First-principles data

| crystal | system | method | remark | mean energy of the lowest Nb d manifold in the conduction band above the VB edge [eV] | bottom of the lowest-lying niobium d band within the conduction band, with respect to the VBM [eV] | upper edge of the lowest Nb d-derived band in the conduction band, above the VBM [eV] | percent occupancy of the lowest Nb d resonant level in the conduction band [%] | Nb contribution to the lowest Nb d level in the conduction band [%] |
|---|---|---|---|---|---|---|---|---|
| R3m-structured InGaZnO₄ with 4.9×10²⁰ Nb atoms per cubic centimeter in place of 4% of its Ga atoms | ordered uncharged dopants of point symmetry m, crystal with separate gallium and zinc layers, r2SCAN-optimized lattice of the undoped material, spin-orbit effects ignored | DFT (r2SCAN) | not checked against measurements | 3.10 | 3.04 | 3.18 | 0.0 | 60 |